According to DD-PBE0 on HSE06 geometries, S on O's site next to a vacancy of Zn in wurtzite ZnO in P63mc (charge +1, spin 1/2, about C1 symmetry, nucleus: Zn with 3 O at 1.95 to 1.96 Å and 1 S at 2.42 Å, 2.42 Å from the atom with the most spin) has a quadrupole coupling constant of ⁶⁷Zn of 23.7 MHz and a site spin magnetisation (Voronoi-cell integration) of 0.009 electrons.